Computed values

Ge(111), with one H on each top Ge atom, etch step (*Ge)SiHCl2 + H(g) → *Ge• + SiH2Cl2(g) (H• breaking the last Si-Ge back bond, from the Si side), 1.25 nm² cell / r2SCAN+rVV10 / ΔZPE_ads (before reaction) 0.02 eV
low-cristobalite SiO2(101) carrying 4.9 single (Q³) SiOH groups per 100 Å², reaction O-Si(SiCl3)Cl2* + Me2NNH2 → O-Si(SiCl3)Cl(NHNMe2)* + HCl (co-reactant's ligand exchange; following O-H* + Si2Cl6 → O-Si(SiCl3)Cl2* + HCl; the grafted Si is bonded to one O of the surface; SiCl3 = trichlorosilyl), 1.63 nm² cell / r2SCAN+rVV10 / ΔZPE of adsorption prior to reaction 0.08 eV / change in zero-point energy from isolated reactants to isolated products -0.09 eV
Si(100) p(2×2) with buckled dimers and no adsorbates, reaction TaCl5 → TaCl4* + Cl* (dissociative adsorption), 1.18 nm² cell / r2SCAN+rVV10 / ΔZPE of adsorption prior to reaction 0.01 eV / ΔZPE of reaction from the separated reactants to the product 0.03 eV
(10-10) face of AlN with one F adsorbed on each topmost Al site and one H on each topmost N site, etch step *Al + *NH2 + HBr(g) → *Al-Br + NH3(g) (HBr turning NH2 into NH3; once the site has reacted with 1 HBr), 0.93 nm² cell / r2SCAN+rVV10 (remark: the reference surface relaxed to a lower form) / zero-point vibrational energy (ZPVE) correction to the pre-reaction adsorption energy 0.03 eV